At the r2SCAN meta-GGA level, Pr2TmCuS5 [Cmc21, orthorhombic] shows an effective electron mass in the a direction of 1.2 m0, an electron m* (∥ c) of 1.3 m0 and an effective electron mass in the b direction of 2.5 m0.

At the r2SCAN+rVV10 level, Y10Bi3Sb3 [P-62m, hexagonal] shows a 11 component of the elastic stiffness tensor in Voigt notation of 132 GPa, a 12 component of the elastic stiffness tensor in Voigt notation of 55.3 GPa, a 13 component of the elastic stiffness tensor in Voigt notation of 30.3 GPa, a 33 component of the elastic stiffness tensor in Voigt notation of 121 GPa and a 44 component of the elastic stiffness tensor in Voigt notation of 35.8 GPa.

According to r2SCAN meta-GGA, MnNiRhGa [F-43m, cubic] has a calculated energy band gap of 0.00 eV.

According to r2SCAN+U, Na5Ni2(CO3)2(PO4)2 [Pm, monoclinic] has an electron effective mass for density of states calculations of 15 m0, a conduction-band effective DOS at 300 K of 1.5e+21 cm^-3, an energy offset of the next same-spin conduction band of 2.47 eV, an effective hole mass of 28 m0, a hole density-of-states effective mass of 15 m0 and an effective DOS Nv (T = 300 K) of 1.4e+21 cm^-3.

According to r2SCAN meta-GGA, Ca3Zn6Ga5 [Pmmn, orthorhombic] has a NN Zn–Ga separation of 2.54 angstrom, a dNN(Zn–Zn) of 2.56 angstrom, a NN Ca–Ga separation of 3.06 angstrom and a NN Ca–Zn separation of 3.09 angstrom.

According to r2SCAN meta-GGA, Ca2MgGeN [P4/mmm, tetragonal] has a bulk modulus B0 of 67 GPa.

At the r2SCAN meta-GGA level, high-temperature BaSiO3 shows a 5p-projected electron count per Ba site in the occupied bands of 5.9, an occupied Ba 5p band center relative to the valence band maximum of -10.10 eV, a 3p-projected electron count per Si site in the occupied bands of 0.9, an occupied Si 3p band center relative to the valence band maximum of -3.83 eV, a 2p-projected electron count per O site in the occupied bands of 5.2 and an occupied O 2p band center relative to the valence band maximum of -1.99 eV.

At the r2SCAN+rVV10 level, Ca2La4Sb3N2 [I4/mmm, tetragonal] shows a R(450 nm) of 37 %, a R(550 nm) of 32 %, a R(633 nm) of 31 % and a R(650 nm) of 31 %.

At the HSE06 hybrid DFT level, RuGe4P4 [P1] shows a calculated energy band gap of 1.91 eV.

According to r2SCAN meta-GGA, MgAgAl2 [Cmcm, orthorhombic] has a volume per atom of 18.2 Å³ per atom.

According to r2SCAN+rVV10, La2SnAs [Cmcm, orthorhombic] has a bulk modulus B0 of 65 GPa.

According to r2SCAN+rVV10 shifted to the HSE06 gap, C3H2AgN3O3 [P21/c, monoclinic] has a n∞ of 1.93, an optical permittivity ε_opt of 3.74, an index of refraction at 589 nm of 2.01, a long-wavelength Δn of 0.513, a Δn at 589 nm of 0.563 and an Abbe number (νd) of 17.

According to r2SCAN meta-GGA, Y2AuGe [Amm2, orthorhombic] has a calculated band gap with SOC of 0.00 eV.

At the r2SCAN shifted to the HSE06 gap level, Pb2O3 [R-3, rhombohedral] shows a n∞ of 2.27, an optical permittivity ε_opt of 5.14, an index of refraction at 589 nm of 2.43, a long-wavelength Δn of 0.083, a Δn at 589 nm of 0.064 and an Abbe number (νd) of 8.7.

According to r2SCAN meta-GGA, Li2CrTiS4 [P2/m] has a magnetization M of 0.25 μB/atom.

At the r2SCAN meta-GGA level, Li3CeBi2S6 [C2/m, monoclinic] shows a magnetization M of 0.08 μB/atom.